the HF adsorbate on the Al/Ru-terminated RuAl(110) facet was studied in r²SCAN+rVV10//rev-vdW-DF2 (remark: the same calculation in rev-vdW-DF2 missed its lab check; the slab's lower magnetic state isn't used), where its E_ads (negative if bound) equals -0.34 eV.
Within rev-vdW-DF2//r²SCAN+rVV10, C₂H₆ adsorbed on fluorinated bixbyite Y₂O₃(111) with 3.1 bridging F per nm² (associative (non-dissociative) adsorption at 0.52 nm⁻²) (remark: not checked against measurements) is found to have an adsorption energy E_ads (negative = exothermic) of -0.37 eV.
Within r²SCAN+rVV10//rev-vdW-DF2, atomic I on Mo₃Si(110), Si termination, precovered by 5.9 I per nm² (slab cell with a surface area of 1.35 nm²) (remark: the same calculation in rev-vdW-DF2 missed its lab check on clean surfaces) is found to have an E_ads (negative if bound) of -1.22 eV and a change in E_ads with respect to the pristine surface (positive = less strongly bound) of 1.33 eV.
Within rev-vdW-DF2, HCOOH adsorbed on Pt(111) (remark: this method missed its lab check) is found to have an E_ads (negative if bound) of -0.62 eV and a formation energy referenced to gas-phase H₂O, CH₄ and H₂ of 1.35 eV.